First-principles data

vitreous Hf2Si2O5N2, reaction Si-O + HF → Si-F + H-O of one molecule with one Si-O bond, at one 1.59 Å bond picked as typical, with the attacked Si bonded to 2 O and 2 N, and the leaving O to 1 Si and 1 Hf at an angle of 171° to the bond; transition-state theory on r2SCAN+rVV10 (remark: not checked against measurements; a learned potential made the glass; other bonds change too; the search is unsure in glasses with a metal; includes the molecule's move from another atom, where it may react more easily; rough, as the saddle's unstable mode wasn't resolved; the attacked bond doesn't fully break; no tunnelling or back reaction); log10 of the rate constant in s⁻¹ (once the molecule is beside the bond, 400 °C) 1.5; log10 of the rate constant in s⁻¹ (once the molecule is beside the bond, 900 °C) 6.0
aqueous conversion of [BaCl(OH)(H2O)7] (distorted tricapped trigonal prismatic, singlet) to [BaCl(OH)(H2O)3] (trigonal bipyramidal, singlet), H₂O(l) used to balance the equation; LC-ωPBE-D3(BJ)/SMD//B3LYP-D4 with no outer waters (remark: not checked against measurements); standard Gibbs energy change at 25 °C -7.9 kJ/mol
2H-MoS2 (P63/mmc), interstitial H; r2SCAN+rVV10 with HSE06 band edges (remark: not checked against measurements); highest stable charge 1 e; lowest stable charge -1 e
H-terminated Si(100)-(2×1), one H per surface dimer atom, (tert-butyl)phosphine adsorbed, 1.18 nm² periodic slab model; optB88-vdW//r2SCAN+rVV10 (remark: not checked against measurements); molecular adsorption energy (negative if bound) -0.45 eV
HCN adsorbed on Al/Ni-terminated NiAl(110) precovered with 7.5 Al(CH3) per nm², 0.94 nm² cell; RPBE//rev-vdW-DF2 (remark: the same calculation in rev-vdW-DF2 missed its lab check on clean surfaces; an adsorbed state may be short-lived); adsorption energy (negative if bound) 0.56 eV; change in adsorption energy from the clean surface (positive if weaker) 0.97 eV
unsupported 8-cation-layer (011) slab cleaved from ferroelectric o-HfO2 (Pca21), P ∥ c, 2 H2O(ads) per face, 37 Å² cell; r2SCAN+rVV10 (remark: not checked against measurements); spacing between cation layers 1 and 2 (counted from the polarization's positive face) 1.498 Å; spacing between cation layers 2 and 3 (counted from the polarization's positive face) 1.939 Å; spacing between cation layers 3 and 4 (counted from the polarization's positive face) 1.742 Å; spacing between cation layers 4 and 5 (counted from the polarization's positive face) 1.839 Å; spacing between cation layers 5 and 6 (counted from the polarization's positive face) 1.726 Å; spacing between cation layers 6 and 7 (counted from the polarization's positive face) 1.868 Å
two-atom system of uncharged Cr and Sr in free space, zero of energy at infinitely separated atoms, lowest electronic state obtained; scalar-relativistic CCSD(T) (remark: not checked against measurements); interaction energy (0.8 Å apart) 311.1 eV; interaction energy (0.9 Å apart) 189.0 eV; interaction energy (1 Å apart) 120.4 eV; interaction energy (1.1 Å apart) 77.12 eV; interaction energy (1.2 Å apart) 50.10 eV; interaction energy (1.3 Å apart) 32.92 eV
fluorinated monoclinic ZrO2(-111), with 18.0 F per nm², etch step *ZrF5 + *O + HF(g) + HF(g) → *ZrF5-F + *O-H + HF(g) (HF splitting its H-F bond over ZrF5 and O, with a second HF as the proton's relay), lateral cell size: 1.33 nm²; RPBE//r2SCAN+rVV10 (remark: not checked against measurements; other bonds change too; the product isn't quite the equation's; the surface is metastable, as it has a lower form); reaction energy (from the separated reactants to the separated products) 0.83 eV; reaction energy (from the separated reactants to the adsorbed products, before desorption) 0.83 eV; desorption energy of the gaseous product 0.00 eV
B–Cl bond scission on electron attachment to gas-phase BCl giving B⁻ and neutral Cl; B2GP-PLYP-D3(BJ)//ωB97X-D3(BJ) (remark: not checked against measurements); thermochemical threshold energy at 0 K 4.91 eV
CuAu-I ordered InGaAs2 (P-4m2), O replacing As, In and Ga in alternate (001) planes (the real alloy is mostly random), charge +1, Cs symmetry, local vibrational mode: the highest of 2, mainly a stretch of Ga-O; RPBE at r2SCAN's lattice; harmonic wavenumber (64-site cell, one k-point) 426 cm-1
aqueous conversion of [La(NH2OH)(H2O)7]³⁺ (dodecahedral, singlet, ligand bound by 1 O on N, protonated at amine N) to [La(NH2OH)(H2O)8]³⁺ (capped square antiprismatic, singlet, ligand bound by 1 O on NH, protonated at coordinated O on N), balanced by liquid water; ligand, in any protonation state: hydroxylamine; PBE0-D3(BJ)/SMD//B3LYP-D4 with no outer waters (remark: not checked against measurements); standard Gibbs energy change at 25 °C 5.3 kJ/mol
layered hexagonal AlN alloyed with Mg and Si (8.33% and 8.33% of the cation sublattice, respectively), flat layers imposed, stress-free, Al40Mg4Si4N48 SQS supercell, one configuration; GGA-PBEsol (remark: not checked against measurements); lattice constant a 3.310 Å; lattice constant c 4.139 Å
NiSi (Pnma), Zn diffusion by exchange with a vacancy, substitutional on the Si site, paired with a Si vacancy, b < a < c setting; PBEsol on r2SCAN geometries (remark: the same calculation in r2SCAN missed its lab check); activation energy of diffusion at a fixed vacancy concentration 1.43 eV
the gas-phase ion-pair formation e⁻ + InH2(tBu) → InH(tBu)⁺ + H⁻ + e⁻; CCSD(T)//ωB97X-D3(BJ) (remark: not checked against measurements); thermochemical threshold energy at 0 K 8.24 eV
isolated slab with 5 metal-atom layers built from bulk P21/c Hf0.5Zr0.5O2 in the (111) orientation, 49 Å² in-plane cell with alternate Hf and Zr layers, 1 O replaced by 1 × 2 F at each of the two surfaces; r2SCAN on r2SCAN+rVV10 geometries (remark: not checked against measurements); surface energy (mean of both faces, relative to the crystal and free HF and H2O at 0 K) 0.62 J/m2; energy relative to the bulk monoclinic (P21/c) phase and free HF and H2O at 0 K 191.0 meV per cation; energy change from the bare film (per O replaced by 2 F, taking up HF and giving off H2O, negative if favorable) -2.403 eV; magnitude of the difference between its faces' vacuum levels 0.03 eV
rutile SnO2 (P42/mnm), interstitial H atom complexed with Zn replacing Sn, charge -1, atom: O with 1 H at 0.99 Å, 2 Sn at 2.10 to 2.14 Å and 1 Zn at 2.35 Å, 1.0 Å from the defect; r2SCAN meta-GGA; Bader charge of O (ground state) -1.31 e; change in the Bader charge of O (from the perfect crystal) -0.02 e
α-quartz SiO2(0001) with 9.7 geminal silanols per nm², etch step (*O)2SiF2 + PF3(g) → (*O)SiF3 + *OPF2 (PF3 breaking the Si-O back bond), 1.44 nm² cell; r2SCAN+rVV10 (remark: charges from the smooth valence density); Bader charge of the reacting O atom at the transition state -1.51 e; Bader charge of the reacting Si atom at the transition state 3.29 e; Bader charge of the reacting P atom at the transition state 2.23 e; Bader charge of the reacting F atom at the transition state -0.84 e
wurtzite-type GaN with calcium substituted on 25% and tantalum on 12.5% of the cation sites, stress-free, Ga30Ca12Ta6N48 SQS supercell, one configuration; r2SCAN meta-GGA (remark: not checked against measurements); lattice constant a 3.362 Å; lattice constant c 5.430 Å
decomposition CH2NH* → CHNH* + H* over MnP-structured RhSi (011), Si termination, axes b < a < c; harmonic transition-state theory on rev-vdW-DF2 (remark: this method missed its lab check on barriers); log10 of the forward rate constant in s⁻¹ (200 °C) 7.0; log10 of the forward rate constant in s⁻¹ (300 °C) 8.1; log10 of the forward rate constant in s⁻¹ (400 °C) 8.9; log10 of the backward rate constant in s⁻¹ (300 °C, per site at unit coverages) 7.7; log10 of the reaction probability per collision from the gas (300 °C) 0.0
gas-phase dissociative ionization e⁻ + TiCp(NMe2)3 → Ti(NMe2)3 + Cp⁺ + 2 e⁻; PBE0-D3(BJ)//ωB97X-D3(BJ) (remark: not checked against measurements); thermochemical threshold energy at 0 K 11.51 eV
polar Pca2₁ phase of Hf0.5Zr0.5O2 with 18.8 cat.% Sn, fully relaxed at zero stress, one Hf13Zr13Sn6O64 special quasirandom structure, uniform switching path that exchanges the polar and spacer layers; DFT-LDA (remark: not checked against measurements); switching barrier 71.1 meV per formula unit; energy of the reversed state relative to the start, with the dopants left in place -1.7 meV per formula unit; spontaneous polarization (half the charge switched along c) 51.0 μC/cm²
Ti_Si substitutional defect at the (131) twin boundary in C54-type TiSi2, one antisite atom per 0.73 nm², with a the shortest axis and c the longest; GGA-PBEsol (remark: not checked against measurements); Rice-Wang change in the work of separation per antisite atom (negative if embrittling) (antisite atom left where the cleavage finds it) 0.11 eV
CF2O(a) → CF2(a) + O(a) on the Ir(211) facet; harmonic transition-state theory on RPBE//rev-vdW-DF2; log10 of the forward rate constant in s⁻¹ (200 °C) 2.4; log10 of the forward rate constant in s⁻¹ (300 °C) 4.2; log10 of the forward rate constant in s⁻¹ (400 °C) 5.4; log10 of the backward rate constant in s⁻¹ (300 °C, per site at unit coverages) -0.8; log10 of the reaction probability per collision from the gas (300 °C) -9.2
gaseous GaCpCl2⁻, doublet, rearranged, anion of: dichloro(cyclopentadienyl)gallium; ωB97X-D3(BJ); zero-point energy 2.312 eV
second transition state in the aqueous oxidation of the Si-Si bond of SiF2-Si on an edge of a ten-atom cage cut from silicon and capped with H, as on a (100) face (a cluster model of silicon) by H2O2, 3 further explicit waters, etchant at 1 mol/L, multistep oxidation; at this point: Si-O forms, Si-Si breaks, O-O breaks and H transfer; B3LYP-D4/C-PCM; Si-Si distance (bond to the leaving group) 2.477 Å; magnitude of the imaginary frequency 255 cm-1
bare Ru(0001) surface, reaction SiH2(NEt2)2 → SiH(NEt2)2* + H* (SiH2(NEt2)2 = bis(diethylamino)silane), at a gas pressure of 10 Pa, in a 1.57 nm² simulation cell; transition-state theory on r2SCAN+rVV10 (remark: this method missed its lab check on sticking probabilities; an upper limit; no saddle was found); log10 of the net rate per site in s⁻¹, ignoring competing reactions (150 °C) 4.3; log10 of the net rate per site in s⁻¹, ignoring competing reactions (250 °C) 4.2; log10 of the net rate per site in s⁻¹, ignoring competing reactions (350 °C) 4.2; log10 of the net rate per site in s⁻¹, ignoring competing reactions (450 °C) 4.2
amorphous In-Ga-Zn oxide (In:Ga:Zn = 5:1:6), O atom (neighbours Zn at 1.95 Å (which has 4 O), Zn at 1.97 Å (4 O), In at 2.03 Å (5 O); 2.95 Å from the defect) at an O vacancy holding one H (charge -1; as H on metal; the missing O was bonded to 1 In, 1 Ga and 1 Zn; nearest metals Ga at 1.6 Å, In at 2.2 Å, Zn at 2.9 Å, In at 3.3 Å and In at 3.5 Å); r2SCAN meta-GGA (remark: not checked against measurements; a learned potential made the glass; it may ionize in a larger cell; metals trap two of the electrons, and in HSE06 such forms are almost never as stable as charge +1; without the cell's charged background, about 0.2 eV higher per unit of positive charge; with the core hole its sign may differ); initial-state O 1s binding-energy shift (relative to its element's mean in the defect-free film) -0.53 eV; initial-state O 1s binding-energy shift (relative to the same atom without the defect) -0.72 eV
α-GaN, Ga vacancy complexed with Fe replacing Ga, charge -2, spin 3, about C1 symmetry, nucleus: N with 3 Ga at 1.92 to 1.93 Å, 3.88 Å from the atom with the most spin; r2SCAN on HSE06 geometries (remark: in a test radical the isotropic part was over 25% off the all-electron value); isotropic ¹⁴N hyperfine coupling a 9.97 MHz; axial ¹⁴N hyperfine coupling b (A∥ = a + 2b) 6.08 MHz
the gas-phase dissociation AlCl2(NMe3) → AlCl(NMe3) + Cl; B2GP-PLYP-D3(BJ)//ωB97X-D3(BJ) (remark: not checked against measurements); bond dissociation energy at 0 K 3.79 eV
amorphous InGaZnO4 cooled from the melt at 3 K/ps, In atom (with a share of the trapped electrons; neighbours O at 2.15, 2.21, 2.22, 2.28 and 2.59 Å; nearest metal In at 2.96 Å; 1.9 Å from the defect) at an O vacancy (charge 0; the missing O was bonded to 2 In and 1 Zn; nearest metals In at 1.8 Å, In at 1.9 Å, Zn at 2.0 Å, Ga at 3.0 Å and Zn at 3.4 Å); HSE06 ΔSCF on r2SCAN geometries (remark: not checked against measurements; a learned potential made the glass); core-level In 3d binding-energy shift (relative to its element's mean in the defect-free film) -0.16 eV
insertion MoOCl3(g) + SiH2(g) → MoO(SiH2Cl)Cl2(g); PBE0-D3(BJ)//ωB97X-D3(BJ) (remark: the same calculation in ωB97M-V missed its lab check on transition metals' reaction enthalpies); reaction enthalpy at 298 K -271.5 kJ/mol
Cu occupying Mo sites at the coincidence-lattice interface of tetragonal MoSi2(110) against Ti-terminated TiN(111), areal solute density 1/0.71 nm⁻², commensurate 4:9 surface cells, θ = 0.1°, ε(TiN) = 0.9%, 0.6%; RPBE (remark: not checked against measurements; an idealized interface, with no sites tried inside the TiN); segregation energy from a substitutional site in bulk MoSi2 (negative if bound) (most stable site) -2.05 eV